Simulation summary

[r2SCAN+D3(BJ)] Re2WS4Te2 [P3m1]: calculated electronic band gap = 0.0 eV
[DFT-HSE06] Br2 Cl4 Cs1 Mn1 Rb1 [I4̄m2, no. 119]: largest atomic spin magnetic moment = 3.405 Bohr magnetons